## Si(100)-(2×1), with one H on each dimer atom, gain peak (mostly the antisymmetric C-H stretch of CH3 bonded to C) in the infrared difference spectrum (after less before, reacting groups only, field normal to the surface, 20 cm-1 line width) of the step Si-H* + Hf(NEtMe)4 → Si-NEtMe* + HfH(NEtMe)3, 1.2 nm² cell
r²SCAN+rVV10 results
remark: the product may have lower forms
harmonic wavenumber: 3096 cm-1

## amorphous SiO2 with 4.1 OH per nm², band of the O-H stretch of hydrogen-bonded OH bonded to Si (the lower in wavenumber of 2 such; one mode per cell) at the reacting site after the step O-H* + SiMe3Cl → O-SiMe3* + HCl, 1.5 nm² cell
DFT (PBEsol) results
remark: such values missed their lab check in r2SCAN+rVV10; one small patch, and a learned potential made the glass; the product may have lower forms
harmonic wavenumber: 3144 cm-1